Formula; Space group; Case; Theory; Result
(101)-oriented SrCaZn2F8 surface; No. 82; CaF-terminated, with F beneath and, on the other side, SrF-terminated, with F beneath; DFT (r2SCAN); "surface energy averaged over both terminations 0.72 J/m²; E_SS − E_V (filled surface states) 0.17 eV; average isotropic surface stress (positive = tensile) 0.7 N/m"
(010)-oriented arsenopyrite-type RuSbS surface; -; SbS-terminated, with Ru beneath; DFT (r2SCAN); E_surf 1.1 J/m²
O3-NaTiS2; R-3m; (0001) surface, ending in half a plane of Na over S; DFT (r2SCAN); E_surf 0.7 J/m²
zinc-blende ZnTe; -; interstitial molybdenum, Δμ at the growth limit of lowest defect ΔH_f; r2SCAN+rVV10 with HSE06 band edges; "E_f(q = +3, E_F = E_VBM) 2.03 eV; E_f(q = +2, E_F = E_VBM) 2.18 eV; E_f(q = +1, E_F = E_VBM) 2.87 eV; E_f(q = 0, E_F = E_VBM) 4.16 eV; E_f(q = -1, E_F = E_VBM) 6.75 eV; E_f(q = -2, E_F = E_VBM) 9.38 eV"